When InGa5B2As8 (R3m, #160) is calculated with PET-OMat-S (machine-learned potential) (remark: without LO-TO splitting), the highest zone-center phonon frequency is 605 cm-1. When IrTi7 (I4/mmm, #139) is calculated with SevenNet-l3i5 (machine-learned potential) (remark: doubtful: it relaxed to a cell whose proportions differ from the given one's by over 8%; without LO-TO splitting), the highest zone-center phonon frequency is 188 cm-1.